DFT results

CoMnCa2Ba2N4 in Cm, #8 by DFT-PBEsol → near-Fermi-level density of states (DOS, window half-width ≈ 0.4 eV) 0.581 states/eV per atom, spin polarization ratio near the Fermi energy 2.51 %, maximum spin magnetic moment on a single atom 0.762 μ_B
Ti3Se4 in P63/m, #176, substitutional carbon impurity at the selenium site (6-fold site), 1 in 16 by DFT-HSE06 (remark: doubtful: the average over energy may be far from the value at the Fermi level itself, and can even change the other way) → near-Fermi-level density of states (DOS, window half-width ≈ 0.4 eV) 0.388 states/eV per atom
ordered Sn0.5Si0.25Ge0.25 in P63mc, #186 by OFR2 → near-Fermi-level density of states (DOS, window half-width ≈ 0.4 eV) 0.042 states/eV per atom
Ru3CuAl4 in P4/mmm, Zn substituting for Al, 6.25% Zn by DFT-r2SCAN → near-Fermi-level density of states (DOS, window half-width ≈ 0.4 eV) 0.421 states/eV per atom
AlIn4PSb4 in R3m, #160, neutral antimony monovacancy (site 3 of 4), 30-atom cell by DFT-r2SCAN → near-Fermi-level density of states (DOS, window half-width ≈ 0.4 eV) 0.125 states/eV per atom
Pd9In2Sb in P4/mmm, Zn substituting for In, 1 in 8 by DFT-HSE06 → near-Fermi-level density of states (DOS, window half-width ≈ 0.4 eV) 0.392 states/eV per atom
ZrTiSe4 in P2/m, Nb substituting for Zr, 1 in 4 by rVV10 → near-Fermi-level density of states (DOS, window half-width ≈ 0.4 eV) 0.426 states/eV per atom
GaZnHf4 in P4/mcc, #124 by DFT-PBEsol → near-Fermi-level density of states (DOS, window half-width ≈ 0.4 eV) 0.994 states/eV per atom
CaPdAu in C2/m, neutral Ca vacancy, 36-atom cell by HISS → near-Fermi-level density of states (DOS, window half-width ≈ 0.4 eV) 0.276 states/eV per atom
Al3Ru6TaTi2 in P-3m1, #164, neutral ruthenium monovacancy (next to 4 Al and 4 Ti), 36-atom cell by DFT-PBEsol → near-Fermi-level density of states (DOS, window half-width ≈ 0.4 eV) 0.611 states/eV per atom
AlPdPt in Pnma, #62, neutral platinum on the palladium site, 24-atom cell by SCAN → near-Fermi-level density of states (DOS, window half-width ≈ 0.4 eV) 0.331 states/eV per atom
MoTa2S5Se, neutral selenium monovacancy in a sheet, 36-atom cell by DFT-HSE06 → near-Fermi-level density of states (DOS, window half-width ≈ 0.4 eV) 0.338 states/eV per atom
GaNb6Ti2B7 in Cm, #8, far pair by DFT-PBEsol → near-Fermi-level density of states (DOS, window half-width ≈ 0.4 eV) 0.308 states/eV per atom, pairwise interaction energy ΔE_int (positive = repulsive) 0.042 eV
AlCoRuTa in F-43m, #216, substitutional zinc impurity at the aluminum site, 1 in 8 by r2SCAN+rVV10 → near-Fermi-level density of states (DOS, window half-width ≈ 0.4 eV) 0.335 states/eV per atom, spin polarization ratio near the Fermi energy 95.60 %, M_tot per cell 7 μ_B, maximum spin magnetic moment on a single atom 1.121 μ_B
Zr8Ga4CN3 in P-3m1, neutral Ga-on-Zr antisite (site 3 of 4), 48-atom cell by MS-B86bl → near-Fermi-level density of states (DOS, window half-width ≈ 0.4 eV) 0.345 states/eV per atom
InHfSc2 in P4/mmm, #123 by HISS → near-Fermi-level density of states (DOS, window half-width ≈ 0.4 eV) 0.729 states/eV per atom